Computed values

| formula | system | functional | remark | Co-N distance in the transition state (breaking bond) [Å] | magnitude of the transition state's imaginary frequency (rigid slab) [cm-1] | net Bader charge on the adsorbate in the transition state [e] | zero-point correction to the forward barrier [eV] |
|---|---|---|---|---|---|---|---|
| reaction Co(Me-amd)2* → Co(Me-amd)* + Me-amd* on Co/Si-terminated CoSi(100) precovered with 14.1 Si per nm² | 1.56 nm² cell, Me-amd: N,N'-dimethylacetamidinate | rev-vdW-DF2 | the barrier may be far too high, as the path may not begin at the reactant's lowest pose; the surface itself rearranges; the saddle is mainly another motion than the bond's breaking; DFT didn't follow the whole path | 2.01 | 97 | -2.21 | -0.07 |